Calculated properties

We ran HSE06 on O3SZn4 (No. 31) and found that its computed minimum direct band gap is 2.63 eV.

We ran r2SCAN+U with spin-orbit coupling on orthorhombic FeLaO3 and found that its spin canting angle is 0.42 degrees and its weak moment m_WFM per magnetic atom is 0.034 μ_B.